Simulation summary

[r2SCAN] (10-10) Pt2In3 surface [P-3m1], d_slab = 11.8 Å: density of states within about 0.2 eV of the Fermi energy = 0.353 states/eV per atom
[HISS] (11-20) Co4ZnGa3 surface [R-3m], d_slab = 6.0 Å (remark: doubtful: the cells may be in different spin or electronic states, so their differences needn't come from the stated change): density of states within about 0.2 eV of the Fermi energy = 0.219 states/eV per atom
[r²SCAN+rVV10] (100) Na3CrO4 surface [I-42m], d_slab = 12.5 Å: density of states within about 0.2 eV of the Fermi energy = 0.312 states/eV per atom, spin polarisation near the Fermi level = 100 %, maximum atom-resolved spin moment = 1.156 μB
[HSE06] MoB, (100) film, about 8 Å thick, with Fe for the outermost Mo: density of states within about 0.2 eV of the Fermi energy = 0.258 states/eV per atom, spin polarisation near the Fermi level = -12.59 %, maximum atom-resolved spin moment = 2.803 μB
[LDA] (11-20) Hf4C3 surface [R-3m], d_slab = 6.5 Å: density of states within about 0.2 eV of the Fermi energy = 0.575 states/eV per atom
[HISS] YNi2Zn4, (100) film, approximately 10 Å thick, indexed in the ordered unit cell, with Mg on the outermost Zn sites: density of states within about 0.2 eV of the Fermi energy = 0.469 states/eV per atom
[r2SCAN] (11-20) Sc4C2F surface [R-3m], d_slab = 8.2 Å: density of states within about 0.2 eV of the Fermi energy = 0.628 states/eV per atom
[BEEF-vdW] nickel(II) selenide (NiSe) [P-3m1], sheet, 1 monolayer: density of states within about 0.2 eV of the Fermi energy = 0.922 states/eV per atom